Task: estimate the scalar-relativistic Hartree-Fock result for the isolated neutral V–In diatomic system (lowest electronic state found, spin-unrestricted) (remark: unlike r2SCAN's).
Answer: twice the total spin projection (2S_z) at 0.9 Å 4, twice the total spin projection (2S_z) at 1 Å 4, twice the total spin projection (2S_z) at 1.3 Å 6, twice the total spin projection (2S_z) at 1.4 Å 6, twice the total spin projection (2S_z) at 1.5 Å 6 and twice the total spin projection (2S_z) at 1.6 Å 6

Q: What does scalar-relativistic r2SCAN give for the isolated neutral Fe–Ag diatomic system (lowest electronic state found, spin-unrestricted)?
A: The twice the total spin projection (2S_z) at 1.4 Å is 3, the twice the total spin projection (2S_z) at 1.5 Å is 5, the twice the total spin projection (2S_z) at 1.6 Å is 5 and the twice the total spin projection (2S_z) at 1.8 Å is 5.

Task: estimate the scalar-relativistic r2SCAN result for the isolated neutral Si–Fe diatomic system (lowest electronic state found, spin-unrestricted).
Answer: twice the total spin projection (2S_z) at 0.5 Å 2, twice the total spin projection (2S_z) at 0.6 Å 2, twice the total spin projection (2S_z) at 0.7 Å 2, twice the total spin projection (2S_z) at 0.8 Å 2, twice the total spin projection (2S_z) at 0.9 Å 2 and twice the total spin projection (2S_z) at 1 Å 0.00

Q: What does scalar-relativistic r2SCAN give for the isolated neutral S–Co diatomic system (lowest electronic state found, spin-unrestricted)?
A: The twice the total spin projection (2S_z) at 0.2 Å is 1, the twice the total spin projection (2S_z) at 0.25 Å is 1, the twice the total spin projection (2S_z) at 0.3 Å is 1, the twice the total spin projection (2S_z) at 0.4 Å is 1, the twice the total spin projection (2S_z) at 0.45 Å is 1 and the twice the total spin projection (2S_z) at 0.5 Å is 1.